compound  symmetry  system  functional  remark  result
the reaction Ru(Me-amd)2(CO)* → Ru(Me-amd)(CO)* + Me-amd* on Ru(10-15)  -  Me-amd: N,N'-dimethylacetamidinate  rev-vdW-DF2  this method puts whole depositions too far uphill  reaction energy (each species adsorbed separately) -0.66 eV
a free-standing (010) film of 6 cation layers cut from polar orthorhombic (Pca21) HfO2  -  polar axis c, with 1 NH3 taken up on each face per 26 Å² cell  r²SCAN+rVV10  not checked against measurements  surface energy (mean of both faces, relative to the crystal and free NH3 at 0 K) 1.3 J/m2; energy relative to the bulk monoclinic (P21/c) phase and free NH3 at 0 K 410.9 meV per cation; energy of the crystal that it was cut from relative to the bulk monoclinic (P21/c) phase 44.8 meV per cation; energy change from the bare film (per NH3 taken up, negative if favorable) -1.631 eV
amorphous mixed oxide of indium, gallium and zinc in the atomic proportions 5:1:3  -  In atom (bonded to 5 O; 2.44 Å from the defect) at interstitial H (charge -1; as a hydroxyl; nearest metals In at 2.4 Å, In at 2.6 Å, In at 2.6 Å, Ga at 2.7 Å and In at 3.0 Å)  r2SCAN  not checked against measurements; a learned potential made the glass; the structure isn't a minimum in HSE06; it may ionize in a larger cell; metals trap two of the electrons, and in HSE06 such forms are almost never as stable as charge +1; without the cell's charged background, about 0.2 eV higher per unit of positive charge; with the core hole its sign may differ  initial-state In 1s binding-energy shift (relative to its element's mean in the defect-free film) -0.07 eV; initial-state In 1s binding-energy shift (relative to the same atom without the defect) 0.25 eV
gas-phase reaction BH2(OEt) → BH2(OH) + C2H4  -  -  CCSD(T)//PBE0-D3(BJ)  not checked against measurements  activation enthalpy at 298 K (one step) 270.8 kJ/mol
hydroxylated (0001) surface of α-Al₂O₃ with a bridging OH density of 15.3 nm⁻²  -  C atom (bonded to 3 H and Al; one of 3 alike) of intact adsorbed AlMe3, adsorbate coverage of 0.73 per nm²  r²SCAN ΔSCF on r²SCAN+rVV10 geometries  its lab check passed, but had no case like this  core-level C 1s binding energy (from the vacuum level of the adsorbate-free surface, calibrated to one measured line) 287.64 eV
Mo(110) surface reaction step N(CH₃)₂(s) + NH₃(s) → HN(CH₃)₂(s) + NH₂(s), with (s) denoting an adsorbed surface species  -  -  harmonic transition-state theory on RPBE//rev-vdW-DF2  -  log10 of the forward rate constant in s⁻¹ (200 °C, per site at unit coverages) 5.7; log10 of the forward rate constant in s⁻¹ (300 °C, per site at unit coverages) 6.8; log10 of the forward rate constant in s⁻¹ (400 °C, per site at unit coverages) 7.7; log10 of the backward rate constant in s⁻¹ (300 °C, per site at unit coverages) 6.3
model structure 2 for Si₃N₄ capped with SiO₂  -  N dangling bond (backed by two Si) (charge 0; spin moment 1 μB; 1.2 Å into the amorphous Si3N4 from the interface; nearest its centre are N at 0.0 Å, Si at 1.7 Å and Si at 1.8 Å) in a stack  PBEsol on HSE06 geometries  atoms' shifts narrowly missed their lab check; one small model of the interface  initial-state N 1s binding-energy shift caused by the defect (one atom 3.2 Å from the defect's centre) 0.06 eV; initial-state O 1s binding-energy shift caused by the defect (one atom 3.4 Å from the defect's centre) -0.19 eV; initial-state N 1s binding-energy shift caused by the defect (one atom 3.7 Å from the defect's centre) -0.20 eV; initial-state Si 2p binding-energy shift caused by the defect (one atom 3.8 Å from the defect's centre) -0.13 eV; initial-state O 1s binding-energy shift caused by the defect (one atom 3.9 Å from the defect's centre) -0.12 eV; initial-state Si 2p binding-energy shift caused by the defect (one atom 4.1 Å from the defect's centre) 0.07 eV
beta-Ga₂O₃  -  V_Ga–In_Ga center, minimum-energy configuration at every charge state  r2SCAN  not checked against measurements  relaxation volume (charge -2, Fermi level at the valence band top) 8.2 Å³; relaxation volume (charge -2, Fermi level at the conduction band bottom) -6.2 Å³
Lu₅Ir₂  C2/c  relaxed using the r2SCAN functional, b the shortest axis and a the longest  PBEsol + Boltzmann transport with a constant mean free path  the same calculation in r2SCAN missed its lab check  apparent carrier density from the size of the mean Hall coefficient at 295 K 1.26 ×10²² cm⁻³; Hall mobility at 295 K per nm of mean free path 1.72 cm²/(V s)
amorphous hydrogenated carbon (a-C:H) containing 36 at.% hydrogen (C₉₆H₅₄ model)  -  one NO molecule  transition-state theory on r²SCAN on r²SCAN+rVV10 geometries  not checked against measurements; the glass is a bond-switching model; the search can miss sites where the gas takes an electron or reacts; uncertain by an order of magnitude or more; a real film may be far more permeable; in some cells a lower path may be missing, or the barrier is only a lower bound for its path, or the gas reacts beyond the saddle  log10 of the permeability in mol/(m s Pa) (dilute gas, 200 °C, median over 5 cells) -32.0; log10 of the permeability in mol/(m s Pa) (dilute gas, 400 °C, median over 5 cells) -27.1
Si  -  Cᵢ–Zn_Si center, charge -1, spin 1/2, about C2v symmetry, nucleus: Si with 4 Si at 2.33 to 2.36 Å, 3.19 Å from the atom with the most spin, mean of 4 alike  HSE06  a lower, rearranged state exists  net spin on the atom (in its Voronoi cell) 0.030 electrons; net s spin on the atom (in its PAW sphere) 0.004 electrons; net p spin on the atom (in its PAW sphere) 0.009 electrons; net d spin on the atom (in its PAW sphere) 0.001 electrons
a-Ta₂O₅ with a surface OH coverage of 4.7 per nm²  -  reaction O-[C5H13O2Si]* + HfCl4 → O-HfCl3* + [C5H13O2Si]Cl at a full inhibitor layer of trimethoxy(propyl)silane (bound by Si(nPr)(OMe)3 + H* → SiC5H13O2* + CH4O; 1.6 per nm²), 1.27 nm² slab cell, gas phase at 10 Pa  transition-state theory on r²SCAN+rVV10  not checked against measurements; one patch of a glass that a learned potential made; the slab has a lower form; with estimated vibrations  log10 of the net rate per site in s⁻¹, ignoring competing reactions (150 °C) -9.1; log10 of the net rate per site in s⁻¹, ignoring competing reactions (250 °C) -4.9; log10 of the net rate per site in s⁻¹, ignoring competing reactions (350 °C) -3.3
gas-phase dissociative electron attachment e⁻ + nHexNH2 → CH3CH2CH2CH2CH2CHNH2⁻ + H  -  parent molecule: hexylamine  B2GP-PLYP-D3(BJ)//ωB97X-D3(BJ)  not checked against measurements  thermochemical threshold energy at 0 K 4.14 eV
activated complex for hydrogen diffusion into the (100) face of palladium  -  between the most stable adsorbed and absorbed (≤ 2.15 Å deep) states of H, at 1.6 atoms/nm²  rev-vdW-DF2  -  height of H above the clean surface's top atoms -0.54 Å; distance from H to the nearest Pd 1.72 Å; Bader charge of H -0.04 e
clean RuAl(110) slab  -  C atom (in C5CrO5; bonded to O and Cr; one of 2 alike) of reacted Cr(CO)6 (split into C5CrO5 (on Al and Ru) and CO (on Al and Ru)), adsorbate coverage of 1.00 per nm²  RPBE ΔSCF on r²SCAN+rVV10 geometries  its lab check passed, but had no case like this; other products may be lower  core-level C 1s binding energy (from the Fermi level, calibrated to one measured line) 285.45 eV
aqueous species Cu(C₄H₃O₆)(H₂O)₃⁻  -  square pyramidal, doublet, ligand bound by 1 alcohol O and 1 carboxyl O, protonated at alcohol O; ligand, in any protonation state: L-tartrate  B3LYP-D4/C-PCM with no outer waters  -  bond length from Cu to the ligand's alcohol O 1.898 Å; bond length from Cu to the ligand's carboxyl O 2.011 Å; shortest bond length from Cu to water 2.040 Å; longest bond length from Cu to water 2.284 Å
interstitial nitrogen impurity at the Σ5 (310)[001] symmetric tilt grain boundary of CsCl-type NiAl  -  A = 0.78 nm² per solute  PBEsol  not checked against measurements  Rice-Wang change in the work of separation per solute atom (negative if embrittling) (solute left where the cleavage finds it) -0.37 eV
TiN  Fm3̄m  free-standing [111] nanowire (d = 0.79 nm), longitudinal transport at 300 K, one 38-atom Ti₁₉N₁₉ unit per period  RPBE on rescaled r²SCAN geometries  not checked against measurements; very sensitive to the Fermi level; the k-mesh may miscount a channel  ballistic conductance (Fermi level shifted by -0.2 eV) 1.83 G₀; ballistic conductance (Fermi level shifted by -0.1 eV) 1.36 G₀; ballistic conductance (Fermi level shifted by +0.1 eV) 2.12 G₀; ballistic conductance (Fermi level shifted by +0.2 eV) 2.00 G₀
reaction HMe-amd* → Me-amd* + H* on Ni/Si-terminated NiSi(111)  -  HMe-amd: N,N'-dimethylacetamidine, Me-amd: N,N'-dimethylacetamidinate  rev-vdW-DF2  -  N-H distance in the transition state (breaking bond) 1.49 Å; magnitude of the transition state's imaginary frequency (rigid slab) 1146 cm-1; net Bader charge on the adsorbate in the transition state -1.77 e; zero-point correction to the forward barrier -0.22 eV
gas-phase dissociative ionization e⁻ + HfCl(NMe2)3 → HfCl(NMe2)2 + NMe2⁺ + 2 e⁻  -  -  r²SCAN-D4//ωB97X-D3(BJ)  not checked against measurements; a ground state's spin is unsure; the ion is taken intact, though it has a lower isomer  thermochemical threshold energy at 0 K 12.57 eV
GaN  -  P_N defect, charge state 0, C_3v symmetry  HSE06 at r²SCAN's lattice  -  mean distance from P to 4 Ga neighbours (for the defect's P) 2.204 Å
a-TiO₂ with a surface OH coverage of 4.1 per nm²  -  reaction O-H* + Hf(MeCp)2Me(OMe) → O-Hf(MeCp)2Me* + MeOH (Hf(MeCp)2Me(OMe) = methoxo(methyl)bis(methylcyclopentadienyl)hafnium), 1.46 nm² slab cell, gas phase at 10 Pa  transition-state theory on rev-vdW-DF2//r²SCAN+rVV10  this method missed its lab check on sticking probabilities; one patch of a glass that a learned potential made; with estimated vibrations  Arrhenius activation energy of the reaction from the adsorbed state (250 °C) 0.33 eV; log10 of the rate constant of the reaction from the adsorbed state in s⁻¹ (250 °C) 11.3; log10 of the reverse rate constant in s⁻¹ (250 °C) 9.9; log10 of the reaction probability per collision (250 °C) -0.1
a single Co adatom on Cu(100)  -  -  r²SCAN+rVV10  -  distance to the nearest Cu atom (at its lowest site) 2.40 Å; height above the clean surface's outermost atom (at its lowest site) 1.59 Å; Bader charge (at its lowest site) 0.15 e; magnitude of its Hirshfeld spin moment (at its lowest site) 2.11 μB
the gas-phase dissociation SnF2(OH)⁻ → SnF2⁻ + OH  -  -  ωB97M-V//ωB97X-D3(BJ)  not checked against measurements  dissociation energy at 0 K 4.25 eV